Ra2OAtF [C2/m] | HSE06 | computed smallest direct gap 3.64 eV | computed band gap with SOC 2.99 eV | computed SOC-corrected minimum direct gap 3.01 eV
post-titanite CaGe2O5 | HSE06 | computed smallest direct gap 4.88 eV | computed band gap with SOC 4.88 eV
C4H3KN2O4 [C2/c] | r2SCAN+rVV10 | computed smallest direct gap 3.25 eV
LaCmZr2O7 [Imma] | HSE06 | computed smallest direct gap 4.91 eV | computed band gap with SOC 4.35 eV
ScYCF2 [P3m1] | HSE06 | computed smallest direct gap 2.32 eV | computed band gap with SOC 1.98 eV
Pm2TeS2 [P-3m1] | r2SCAN+rVV10 (remark: 4f levels left out) | computed smallest direct gap 2.27 eV | computed band gap with SOC 1.75 eV | computed SOC-corrected minimum direct gap 2.16 eV
UThNa2N4 [P2/m] | HSE06 | computed smallest direct gap 2.43 eV | computed band gap with SOC 1.96 eV | computed SOC-corrected minimum direct gap 2.26 eV
MnGeON [P4/nmm] | HSE06 | computed smallest direct gap 0.89 eV
Pr2Be2GeO7 [P-421m] | HSE06 (remark: 4f levels left out) | computed smallest direct gap 6.09 eV
CrMn2Pb2O9 [P-1] | HSE06 | computed smallest direct gap 2.75 eV | computed band gap with SOC 2.64 eV
Sn2TeI2 [R-3m] | HSE06 | computed smallest direct gap 1.24 eV | computed band gap with SOC 1.05 eV | computed SOC-corrected minimum direct gap 1.05 eV
Ga2Ca5As6 [Pbam] | HSE06 | computed smallest direct gap 0.70 eV | computed band gap with SOC 0.69 eV
ZnCuAs2O7 [P21/c] | HSE06 | computed smallest direct gap 4.31 eV
BiSm2Cs3Te6 [C2/m] | r2SCAN+rVV10 (remark: 4f levels left out) | computed smallest direct gap 2.38 eV
HfCrKS4 [Pm] | HSE06 | computed smallest direct gap 2.24 eV | computed band gap with SOC 2.20 eV
Li3Fe2TiO6 [P-1] | HSE06 | computed smallest direct gap 1.75 eV